Simulation summary

According to LAK, C15 Co₂Zr (+1.5% (001) biaxial strain) has a density of states within about 0.2 eV of the Fermi energy of 1.259 states/eV per atom.
According to rVV10, TaZrTiSe₆ (P3m1) (+1.5% (0001) biaxial strain) has an atomic volume of 24.2 Å3/atom.